## Cu6SbAsSe8 (Amm2)
r²SCAN results
crystal density: 5.625 g/cm3
mean nearest-neighbor separation: 2.398 angstrom
a-axis length: 7.978 angstrom
lattice parameter b: 7.983 angstrom
lattice parameter c: 11.21 angstrom
average distance from As to its 4 nearest neighbors: 2.587 angstrom

## MgHf3Ti2Ni6 (Immm)
r²SCAN results
crystal density: 9.465 g/cm3
mean nearest-neighbor separation: 2.576 angstrom
a-axis length: 4.344 angstrom
lattice parameter b: 6.224 angstrom
lattice parameter c: 13.08 angstrom
average distance from Ti to its 8 nearest neighbors: 2.592 angstrom

## Sn4SeSTe2 (Pm)
r²SCAN results
crystal density: 5.685 g/cm3
mean nearest-neighbor separation: 2.752 angstrom
a-axis length: 4.871 angstrom
lattice parameter b: 4.223 angstrom
lattice parameter c: 11.95 angstrom
lattice parameter β (conventional cell): 90.47 °

## GaAlCu2Ir2Zr2 (P-4m2)
r²SCAN results
crystal density: 10.56 g/cm3
mean nearest-neighbor separation: 2.715 angstrom
average distance from Al to its 8 nearest neighbors: 2.712 angstrom
average distance from Ga to its 8 nearest neighbors: 2.734 angstrom